Calculated properties

formula, space group, system, theory, E_surf [J m⁻²]
SmCuP2, I4/mmm, (103) surface, r2SCAN, 1.05